First-principles data

When gas-phase dissociative attachment (e + AlH(NH₃) → H + Al(NH₃)⁻, anion made up of weakly associated fragments) is calculated with PBE0-D3(BJ)//ωB97X-D3(BJ) (remark: not checked against measurements), the thermochemical threshold energy at 0 K is 2.72 eV. We ran ωB97M-V//ωB97X-D3(BJ) on gaseous CoMe (name: methylcobalt) and found that its change in the cation's energy on relaxing from the neutral's geometry is -0.01 eV. When an extra Al atom in amorphous W4N (relaxed from the largest voids, mean over sites) is calculated with PBEsol on r2SCAN geometries (remark: not checked against measurements; a learned potential made the glass), the solution energy (against bulk Al) is 0.55 eV. We ran rev-vdW-DF2 on an ordered monolayer of the carboxylic acid C7H5F9O2 (R-COOH → RCOO* + H*, R = 1H,1H,2H,2H-perfluorohexyl, H* on a surface anion) on uncoated Cu₂O(111) substrate (remark: this kind of calculation missed its lab check; a non-stoichiometric surface may be more stable; at one density or more, protons moved, so the layer isn't quite the equation's product; at one density or more, includes a rearrangement of the surface) and found that its packing density with the lowest energy per molecule (out of 1.61, 2.15 and 3.23) is 1.61 molecules/nm². When titanium atom replacing selenium in a free-standing 1T-PtSe₂ monolayer is calculated with rev-vdW-DF2 (remark: depends on the cell's size; the same atoms are lower as another defect; not checked against measurements), the formation energy when neutral (from hcp Ti and solid Se) is 0.70 eV. When the gas-phase reaction In(acac)3 + H2O → In(OH)(acac)2 + Hacac (acac: acetylacetonato) is calculated with ωB97M-V//PBE0-D3(BJ) (remark: not checked against measurements), the reaction enthalpy at 298 K is 83.7 kJ/mol, the Gibbs energy of reaction at 298 K and 1 bar is 64 kJ/mol, the Gibbs energy of reaction at 500 K and 1 bar is 50 kJ/mol and the Gibbs energy of reaction at 700 K and 1 bar is 35 kJ/mol. We ran HSE on C40 NbSi2 in P6222 (remark: not checked against measurements) and found that its product ρλ of resistivity and mean free path (constant mean free path, along a) is 20.2 ×10⁻¹⁶ Ω m², its product ρλ of resistivity and mean free path (constant mean free path, along c) is 20.7 ×10⁻¹⁶ Ω m² and its product ρλ of resistivity and mean free path (constant mean free path, averaged over directions) is 20.4 ×10⁻¹⁶ Ω m². When the reaction P-O + H2 → P-H + H-O of one molecule with one P-O bond in phosphosilicate glass with one P to eight Si (modelled as Si32P4O74) (at one 1.57 Å bond picked as typical, with the attacked P bonded to 4 O, and the leaving O to 1 P and 1 Si at an angle of 153° to the bond) is calculated with PBE0-D3(BJ) on r2SCAN+rVV10 geometries (remark: barely checked against measurements; the glass is a bond-switching model; probably about 0.2 eV too low, to judge by coupled cluster on molecules; the highest of 2 saddles; the H passes by way of another atom; a higher saddle may lie on the way), the transition-state energy (relative to the free gas and the empty glass) is 2.31 eV and the activation barrier (from the molecule's lowest state beside the bond) is 2.46 eV. When the gas-phase silylation Co(tmeda)Cl2 + Si2H6 → Co(tmeda)(SiH3)Cl + SiH3Cl (tmeda: tetramethylethylenediamine) is calculated with transition-state theory with Eckart tunneling on PBE0-D3(BJ)//ωB97X-D3(BJ) (remark: not checked against measurements), the log10 of the rate constant in cm³ molecule⁻¹ s⁻¹ (100 °C, high-pressure limit) is -32.4, the log10 of the rate constant in cm³ molecule⁻¹ s⁻¹ (200 °C, high-pressure limit) is -28.9, the log10 of the rate constant in cm³ molecule⁻¹ s⁻¹ (300 °C, high-pressure limit) is -26.5 and the log10 of the rate constant in cm³ molecule⁻¹ s⁻¹ (400 °C, high-pressure limit) is -24.8. We ran r²SCAN on an O vacancy holding two H (charge +1; as two H on metals; the missing O was bonded to 2 In, 1 Ga and 1 Zn; nearest metals Ga at 2.1 Å, In at 2.2 Å, Zn at 2.3 Å, In at 2.5 Å and Zn at 3.2 Å) in InGaZnO₄ with an amorphous structure (remark: not checked against measurements; a learned potential made the glass; the structure isn't a minimum in HSE06; this form is never the stable one in HSE06) and found that its standard deviation of the whole ESR pattern from In, Ga and H hyperfine splittings is 15.8 mT, its standard deviation of the whole ESR pattern from In, Ga and H hyperfine splittings (without the nucleus that adds most) is 8.7 mT and its participation ratio of the spin (as a share of a cell of about 170 atoms) is 0.042. We ran PBEsol + Boltzmann transport with a constant mean free path on PtLu₂ in Pnma (at the r2SCAN equilibrium geometry, lattice constants ordered b < a < c) (remark: not checked against measurements) and found that its transverse orbital magnetoresistance Δρ/ρ (averaged over three axes, with field times mean free path at 100 T nm) is 2.7 %, its transverse orbital magnetoresistance Δρ/ρ (averaged over three axes, with field times mean free path at 1000 T nm) is 61 %, its longitudinal orbital magnetoresistance Δρ/ρ (averaged over three axes, with field times mean free path at 100 T nm) is 1.3 % and its longitudinal orbital magnetoresistance Δρ/ρ (averaged over three axes, with field times mean free path at 1000 T nm) is 23 %. We ran DD-PBE0 on HSE06 geometries on the (Si(Zn) + V(Zn)) complex in wurtzite ZnO in P6₃mc (charge +1, spin 1/2, about C1 symmetry, nucleus: Zn with 4 O at 1.94 to 2.00 Å, 2.0 Å from the atom with the most spin, the lower in isotropic coupling's size of 2 such) (remark: the isotropic part lacks core polarization) and found that its isotropic ⁶⁷Zn hyperfine coupling a is -17.7 MHz and its axial ⁶⁷Zn hyperfine coupling b (A∥ = a + 2b) is -1.71 MHz. We ran r2SCAN ΔSCF on r2SCAN+rVV10 geometries on an O atom (bonded to H and C, and to Ru of the surface) of intact adsorbed MeOH on bare RuAl (110) substrate (surface concentration Γ = 1.00 nm⁻²) (remark: not checked against measurements) and found that its core-level O 1s binding-energy shift (relative to O bonded to H and C in gaseous MeOH, after adding the adsorbate-free surface's work function) is -0.98 eV, its initial-state part of the O 1s shift (relative to O bonded to H and C in gaseous MeOH, after adding the adsorbate-free surface's work function) is 2.25 eV and its final-state (screening) part of the O 1s shift (relative to O bonded to H and C in gaseous MeOH, after adding the adsorbate-free surface's work function) is -3.23 eV. When a free-standing (001) film of 7 cation layers cut from polar orthorhombic (Pca21) Hf0.5Zr0.5O2 (polar axis c, Hf and Zr in alternate planes, bare, faces named by its polarization as cut) is calculated with LDA on r2SCAN+rVV10 geometries (remark: not checked against measurements), the energy of the crystal that it was cut from relative to the bulk monoclinic (P21/c) phase is 43.9 meV per cation. When a Zn atom (bonded to 4 O at 1.95 to 2.01 Å) in amorphous In-Ga-Zn-O (In:Ga:Zn = 2:2:1) (melt-quench model no. 7, without defects) is calculated with LAK on r2SCAN geometries (remark: such values missed their lab check; a learned potential made the glass; the sign means little, as η is near 1), the quadrupole coupling C_Q of ⁶⁷Zn is -12.0 MHz. We ran PBE0-D3(BJ)//ωB97X-D3(BJ) on the gas-phase ion-pair formation e⁻ + WF5(NEtMe) → WF4(NEtMe)⁺ + F⁻ + e⁻ (remark: not checked against measurements) and found that its thermochemical threshold energy at 0 K is 8.78 eV.